PBEsol ΔSCF on r²SCAN+rVV10 geometries run on bare Cu(100), surface Cu atom (bonded to 8 Cu, and to Si of the adsorbate; level with the adsorbate-free surface's top heavy atom) beside reacted trisilylamine (split into H8NSi3 (on Cu) and H (on Cu)), coverage 0.99 per nm² (remark: its lab check passed, but had no case like this; other products may be lower) finished: Cu 2p3/2 BE (vs. E_F, one-point calibration to experiment) = 932.72 eV, ΔE_B(Cu 2p3/2) relative to the substrate line = -0.09 eV
RPBE//rev-vdW-DF2 run on the reaction CHCHCHCHCHCHO* → CHCHCCHCHCHO* + H* on Rh(100) finished: activation energy from the adsorbed reactant = 0.72 eV